DFT results

r2SCAN run on BaIrP [Cmce] finished: mean Bader basin volume (Ba) = 27.2 Å³, mean Bader basin volume (Ir) = 25.9 Å³, mean Bader basin volume (P) = 21.2 Å³
r2SCAN run on CaHfRh2 [P4/mmm] finished: elastic constant (C11) = 208 GPa, elastic constant (C12) = 70.2 GPa, elastic constant (C13) = 81.8 GPa, elastic constant (C33) = 146 GPa, elastic constant (C44) = 44.4 GPa, elastic constant (C66) = 48.9 GPa
r2SCAN run on VMoGaC [P6_3mc] finished: plasma frequency = 3.90 eV, rms Fermi velocity = 4.23 ×10⁵ m/s, resistivity times mean free path = 14.3 ×10⁻¹⁶ Ω m², lowest plasma frequency = 1.63 eV, highest plasma frequency = 4.64 eV, resistivity times mean free path along best axis = 10.3 ×10⁻¹⁶ Ω m²
r2SCAN run on CuMg3Sn2S8 [Imm2] finished: bulk modulus = 70 GPa
r²SCAN+U run on CrMoO4F [P4/nmm] finished: Neel temperature = 39 K, mean field temperature = 68 K, Curie Weiss temperature = -87 K, magnon bandwidth = 13 meV, fastest magnon speed = 6.3 km/s
r²SCAN+U shifted to the HSE06 gap run on BaLa2CrO5 [Immm] finished: refractive index at long wavelengths = 2.12, electronic permittivity = 4.47, refractive index at 589 nm = 2.12, birefringence at long wavelengths = 0.055, birefringence at 589 nm = 0.067, onset of direct absorption at 1 per μm = 1.45 eV
r2SCAN run on Y6C2Te3Se [C2/m] finished: elastic constant (C44) = 70.5 GPa, elastic constant (C55) = 46.3 GPa, elastic constant (C66) = 48.0 GPa, elastic constant (C15) = 1.7 GPa, elastic constant (C25) = -5.4 GPa, elastic constant (C35) = -1.7 GPa
r2SCAN run on Fe3Au4 [I4/mmm] finished: net magnetic moment = 1.31 μB/atom
r²SCAN+rVV10 run on Tl2NbSCl5 [I4mm] finished: volume = 26.1 Å³/atom
r2SCAN run on Ca6Au5Bi [Cmmm] finished: reflectance (450 nm) = 49 %, reflectance (550 nm) = 60 %, reflectance (633 nm) = 64 %, reflectance (650 nm) = 65 %
r2SCAN run on La2Rh5P2 [P4/mmm] finished: resistivity times mean free path along worst axis = 28.1 ×10⁻¹⁶ Ω m²
HSE06 run on C10H6CoN6NaO8 [P-1] finished: theoretical least direct gap = 3.76 eV, theoretical band gap with spin-orbit coupling = 3.72 eV
r2SCAN run on KLiPuO3 [P2_1/m] finished: energy above hull = 44 meV/atom, cohesive energy = 4.99 eV/atom, density = 5.87 g/cm³, formation energy with spin-orbit coupling = -2.647 eV/atom
r2SCAN run on Ca2LaRh2 [Immm] finished: interband ε2 (3 eV) = 12, interband ε2 (5 eV) = 5.5
r2SCAN run on Ca3LaRh2 [C2/m] finished: permittivity at 633 nm (ε1) = -2.3, permittivity at 633 nm (ε2) = 15
r2SCAN run on Zr2TaB6 [P6/mmm] finished: interband ε2 (3 eV) = 14, interband ε2 (5 eV) = 8.8
HSE06 run on TlFeAlF6 [C2] finished: sizes of the largest moments within atomic spheres (Fe) = 3.51 μB
r2SCAN run on Mg5RhCu [Cmcm] finished: interband ε2 (3 eV) = 9.0, interband ε2 (5 eV) = 2.8
r2SCAN run on Li3LaCe2S6 [C2/m] finished: nearest neighbours (Li–S) = 2.76 Å, nearest neighbours (Ce–S) = 2.85 Å, nearest neighbours (La–S) = 2.88 Å
HSE06 run on FrAuBr3 [I4/mmm] finished: theoretical least direct gap = 0.91 eV, theoretical band gap with spin-orbit coupling = 0.86 eV, theoretical least direct gap with spin-orbit coupling = 0.90 eV
r2SCAN run on Sc6CP2 [P2_1/c] finished: mean Bader basin volume (Sc) = 15.1 Å³, mean Bader basin volume (C) = 18.1 Å³, mean Bader basin volume (P) = 29.6 Å³
HSE06 run on InV2O6 [P-1] finished: sizes of the largest moments within atomic spheres (V) = 0.72 μB
r2SCAN run on IrPd3 [I4/mmm] finished: absorption of a small sphere in water (400 to 700 nm) = 9.4 μm²/μm³, absorption of a small sphere in water (700 to 1350 nm) = 1.8 μm²/μm³
r2SCAN run on SmCuCd [P-62m] finished: shear modulus = 27.5 GPa, Young's modulus = 73.5 GPa, Poisson ratio = 0.34, density = 8.41 g/cm³, hydrostatic bulk modulus = 74.3 GPa, universal anisotropy index = 0.79